DFT results

ordered In0.8Ga0.2N (space group Imm2), (100) slab, 3.4 Å thick film by LDA => ionization potential 5.6 eV
KAgF5 (space group C2/m) by r2SCAN+D3(BJ) => volume 14 Å³ per atom
PbGe2F6 (space group C2/m), (010) surface, 13.9 Å film by LDA (remark: doubtful: it includes the strain energy of another functional's geometry) => surface energy 0.1 J/m²
SnPt3S4Se4 (space group P-3m1), Te atom occupying a S lattice site (Te(S)) (site 1 of 2), substituted fraction x = 1/16 by SCAN+rVV10 (remark: doubtful: it includes the strain energy of another functional's geometry) => substitution energy 0.2 eV
ScAl5N6 (space group P31m), (10-10) surface, 9.6 Å film by GGA-PBEsol => electron affinity 3.1 eV
RbCrSe2 (space group R3m), (11-20) surface, 5.7 Å film by r²SCAN (remark: doubtful: the cell's symmetry or starting geometry may have kept it from a lower structure) => mean distance to the nearest neighbour 2.649 Å, distance between the film's outermost nuclei 5.241 Å, shortest distance between two atoms 2.363 Å
Sc5Si6 (space group P2/m), Zr substituting for Sc (site 2 of 3), 1 in 20 by r²SCAN => density of states within about 0.4 eV of the Fermi level 0.406 states/eV per atom
Au2ZnSiSe4 (space group Pmn2_1) by GGA-PBEsol => mean electron mass 0.24 electron masses
ScAgSn (space group P6_3mc), (10-10) slab, 11.8 Å thick film by GGA-PBEsol => surface energy 1.4 J/m²
cubic Laves phase GdNi2, Ca atom occupying a Gd lattice site (Ca(Gd)), dopant: Ca, 25% by PBEsol+DMFT => largest lasting moment of a d shell in the paramagnet 0.070 μB, largest instantaneous moment of a d shell 1.013 μB
MgZr4Cu (space group P4/mmm), (110) surface, 8.8 Å film by r2SCAN+D3(BJ)+SOC => surface energy 1.9 J/m²
AmSb (space group R-3m), Cd substituting for Sb, 1 in 14 by r²SCAN => net spin moment of the cell 0.000 μB, largest spin moment on one atom 6.566 μB
Sr5RhAg2 (space group P-1), Au atom occupying a Rh lattice site (Au(Rh)), substituted fraction x = 1/4 by HSEsol => density of states within about 0.4 eV of the Fermi level 0.531 states/eV per atom
ordered CdGeAs1.5P0.5 (space group C2) by LDA => energy of formation -0.1 eV per atom
LaTa6Sn6 (space group P6/mmm), neutral Sn vacancy (site 1 of 3), 26-atom cell, from the pure elements by r2SCAN+SOC => defect formation energy 4.1 eV
Hf2Zr3Se4Te6 (space group Cm) by r2SCAN+D3(BJ) => energy of formation -1.2 eV per atom